DFT results

r2SCAN with spin–orbit coupling run on monoclinic ordered PtSe₀.₅S₁.₅ (space group C2/m) (remark: The undoped crystal's own electrons and holes change the coefficient by 10 μV/K or more up to 10¹⁹ per cm³ at 900 K, and the second set's often at heavier doping and lower temperature too. Those values, of which some even have their sign reversed, hang on the gap, and on giving electrons and holes the same relaxation time. r2SCAN usually makes a gap too narrow. HSE06 gives these bands a gap of 1.45 eV) finished: relaxation-time-normalized electrical conductivity of the undoped crystal at 600 K = 0.0016 ×10¹⁸ per Ω m s, relaxation-time-normalized electrical conductivity of the undoped crystal at 900 K = 0.064 ×10¹⁸ per Ω m s